formula, case, functional, remark, Fermi contact term for ⁶⁹Ga [MHz], anisotropic part (A∥ − a_iso)/2 of the ⁶⁹Ga hyperfine interaction [MHz]
gallium nitride GaN, "W in an interstitial position (W_{i}), charge +2, spin 1, about Cs symmetry, nucleus: Ga with 4 N at 1.91 to 2.00 Å, 2.86 Å from the atom with the most spin", DD-PBE0 on HSE06 geometries, the isotropic part lacks core polarization, 48.7, 2.26